| Crystal | Symmetry | Case | Functional | Remark | Result |
|---|---|---|---|---|---|
| rhombohedral SbI3 | - | atomically thin sheet, 2 layers | r²SCAN | - | electron affinity 3.87 eV |
| AuSn2 | Fm-3m | neutral Sn vacancy, 24-atom cell, Sn-rich | r²SCAN+rVV10 | doubtful: it includes the strain energy of another functional's geometry | defect formation energy -0.05 eV |
| SrCd2PSb | P3m1 | (11-20) surface, 9.0 Å film | vdW-DF-cx | - | electron affinity 3.38 eV |
| rock-salt PbSe | No. 225 | bismuth atom occupying a lead lattice site (BiPb), 1 in 16 | rSCAN | doubtful: it includes the strain energy of another functional's geometry | substitution energy E_sub 1.21 eV |